Computed values

- SiO₂, (110)-oriented film, about 12 Å thick, with S for the outermost O: DFT (PBE) mean distance to the nearest neighbour 1.795 Å, height between the outermost atoms 12.62 Å, distance from a replaced site to the nearest atom of the rest of the film 2.092 Å